Computed values

Within r2SCAN, SrAgGa₃ in I4mm is found to have a density of 6.314 g/cm³, a mean distance to the nearest neighbour of 2.767 Å, a lattice constant a of 4.331 Å, a lattice constant c of 11.35 Å and a mean distance from the Ga site to its first shell of neighbours of 2.648 Å.
Within HSE06, Na₂Ga₂Se₃Te in C2 (cell parameters taken from Ag₂Ga₂Se₃Te) is found to have a calculated band gap of 2.99 eV.